First-principles data

r2SCAN run on monoclinic RhOF (#14), (10-1) facet finished: surface formation energy = 1.33 J/m^2
r2SCAN run on CaAcPtGe (Amm2), (001) surface finished: surface formation energy = 0.69 J/m^2
r2SCAN run on orthorhombic BaNiC (#62), (001) facet finished: surface formation energy = 0.66 J/m^2
r2SCAN+rVV10 run on Y2CuO2Br3 (P21/m), (001) surface, another cut finished: surface formation energy = 0.39 J/m^2
r2SCAN+rVV10 run on K2Pt3 (P-3m1), (0001) surface finished: surface formation energy = 0.13 J/m^2
PBE run on hexagonal ThTc2 (#194), (10-10) facet finished: surface formation energy = 1.82 J/m^2
r2SCAN run on BaAgBi (P63/mmc), (10-11) surface finished: surface formation energy = 0.54 J/m^2
r2SCAN+rVV10 run on InPb3 (Pm-3m), (110) surface finished: surface formation energy = 0.51 J/m^2
r2SCAN+rVV10 run on KNa3Th2P4 (P-3m1), (0001) surface finished: surface formation energy = 0.20 J/m^2
r2SCAN+rVV10 run on tetragonal Ba2Ru3ZnP4 (#129), (001) facet finished: surface formation energy = 0.86 J/m^2
r2SCAN run on tetragonal MgAu3 (#139), (114) facet finished: surface formation energy = 0.93 J/m^2
PBE run on BaY3In4 (P4/mmm), (001) surface finished: surface formation energy = 0.58 J/m^2
r2SCAN+rVV10 run on inverse perovskite Rb3AuO, (211) facet finished: surface formation energy = 0.34 J/m^2
r2SCAN run on monoclinic ordered BaNiGa1.5Al0.5 (#8), (201) facet, non-spin-polarized finished: surface formation energy = 0.89 J/m^2
r2SCAN+rVV10 run on trigonal NaPd3H2 (#164), (11-20) facet finished: surface formation energy = 0.64 J/m^2
PBE run on tetragonal CsPt2Ge2 (#139), (001) facet finished: surface formation energy = 0.23 J/m^2